DFT results

At the DFT (r2SCAN) level, Sc3GaS6 (space group Cmc21) shows an electron density of states mass of 2.6 m_e, an effective density of conduction states at 300 K of 1.1e+20 per cm³, a distance to the next conduction band of 0.00 eV, a hole mass of 0.72 m_e, a hole density of states mass of 1.3 m_e and an effective density of valence states at 300 K of 3.7e+19 per cm³.
At the r2SCAN+rVV10 level, TlYTe2 (space group R-3m, No. 166) shows an electron density of states mass of 3.0 m_e, an effective density of conduction states at 300 K of 1.3e+20 per cm³, a distance to the next conduction band of 0.51 eV, a hole mass of 0.22 m_e, a hole density of states mass of 0.22 m_e and an effective density of valence states at 300 K of 2.6e+18 per cm³.
At the r2SCAN+rVV10 level, Pb4CdTe5 (space group I4/mmm, No. 139) shows an electron density of states mass of 0.21 m_e, an effective density of conduction states at 300 K of 2.4e+18 per cm³, a distance to the next conduction band of 2.29 eV, a hole mass of 0.20 m_e, a hole density of states mass of 1.1 m_e and an effective density of valence states at 300 K of 3e+19 per cm³.
At the r2SCAN+rVV10 level, C10H12F6NO2P (space group P-1, No. 2) shows an electron density of states mass of 4.3 m_e, an effective density of conduction states at 300 K of 2.2e+20 per cm³, a distance to the next conduction band of 0.06 eV, a hole mass of 12 m_e, a hole density of states mass of 9.3 m_e and an effective density of valence states at 300 K of 7.1e+20 per cm³.
At the r2SCAN+rVV10 level, Ca2EuSbBr3 (space group P4/mmm) shows an electron density of states mass of 0.87 m_e, an effective density of conduction states at 300 K of 2e+19 per cm³, a distance to the next conduction band of its spin of 0.00 eV, a hole mass of 11 m_e, a hole density of states mass of 4.6 m_e and an effective density of valence states at 300 K of 2.5e+20 per cm³.
At the DFT (r2SCAN) level, RbCdSbF6 (space group P3) shows an electron density of states mass of 4.0 m_e, an effective density of conduction states at 300 K of 2e+20 per cm³, a distance to the next conduction band of 1.11 eV, a hole mass of 7.9 m_e, a hole density of states mass of 14 m_e and an effective density of valence states at 300 K of 1.3e+21 per cm³.
According to r2SCAN+rVV10, RbCuMgCl6 (space group C2, No. 5) has an electron density of states mass of 8.2 m_e, an effective density of conduction states at 300 K of 5.8e+20 per cm³, a hole mass of 8.2 m_e, a hole density of states mass of 9.8 m_e, an effective density of valence states at 300 K of 7.7e+20 per cm³ and a distance to the next valence band of 0.15 eV.
According to r2SCAN+rVV10, Cs2BaPbSb2 (space group Pmc21, No. 26) has an electron density of states mass of 1.2 m_e, an effective density of conduction states at 300 K of 3.4e+19 per cm³, a distance to the next conduction band of 0.15 eV, a hole mass of 0.58 m_e, a hole density of states mass of 0.91 m_e and an effective density of valence states at 300 K of 2.2e+19 per cm³.
At the r2SCAN+rVV10 level, RbHgBrF2 (space group P21/m, No. 11) shows an electron density of states mass of 0.60 m_e, an effective density of conduction states at 300 K of 1.2e+19 per cm³, a distance to the next conduction band of 1.62 eV, a hole mass of 6.9 m_e, a hole density of states mass of 9.5 m_e and an effective density of valence states at 300 K of 7.3e+20 per cm³.
According to r2SCAN+U, Ni7UO2(BO4)2(BO3)2 (space group Pnnm, No. 58) has an electron density of states mass of 12 m_e, an effective density of conduction states at 300 K of 1e+21 per cm³, a distance to the next conduction band of its spin of 0.07 eV, a hole mass of 9.1 m_e, a hole density of states mass of 7.8 m_e and an effective density of valence states at 300 K of 5.5e+20 per cm³.
At the r2SCAN+rVV10 level, C20H28N2O4 (space group P-1) shows an electron density of states mass of 2.5 m_e, an effective density of conduction states at 300 K of 1e+20 per cm³, a distance to the next conduction band of 0.10 eV, a hole mass of 3.7 m_e, a hole density of states mass of 3.3 m_e and an effective density of valence states at 300 K of 1.5e+20 per cm³.
According to r2SCAN+U, Li2Mn(AsO4)(CO3) (space group P21/m, No. 11) has an electron density of states mass of 5.2 m_e, an effective density of conduction states at 300 K of 3e+20 per cm³, a distance to the next conduction band of its spin of 0.00 eV, a hole mass of 9.5 m_e, a hole density of states mass of 14 m_e and an effective density of valence states at 300 K of 1.3e+21 per cm³.
At the DFT (r2SCAN) level, SmCrS3 (space group Pnma) shows an electron density of states mass of 0.53 m_e, an effective density of conduction states at 300 K of 9.6e+18 per cm³, a distance to the next conduction band of its spin of 0.40 eV, a hole mass of 0.57 m_e, a hole density of states mass of 0.72 m_e and an effective density of valence states at 300 K of 1.5e+19 per cm³.
According to r2SCAN+rVV10, Rb2NpBr2Cl4 (space group I4/mmm, No. 139) has an electron density of states mass of 22 m_e, an effective density of conduction states at 300 K of 2.6e+21 per cm³, a distance to the next conduction band of its spin of 0.00 eV, a hole mass of 40 m_e, a hole density of states mass of 22 m_e and an effective density of valence states at 300 K of 2.6e+21 per cm³.
At the r2SCAN+rVV10 level, Cs6SnCl8 (space group R-3, No. 148) shows an electron density of states mass of 5.7 m_e, an effective density of conduction states at 300 K of 3.4e+20 per cm³, a distance to the next conduction band of 0.03 eV, a hole mass of 25 m_e, a hole density of states mass of 11 m_e and an effective density of valence states at 300 K of 9.7e+20 per cm³.
At the r2SCAN+rVV10 level, TlIBr (space group I4/mmm) shows an electron density of states mass of 0.97 m_e, an effective density of conduction states at 300 K of 2.4e+19 per cm³, a distance to the next conduction band of 2.05 eV, a hole mass of 2.3 m_e, a hole density of states mass of 8.1 m_e and an effective density of valence states at 300 K of 5.8e+20 per cm³.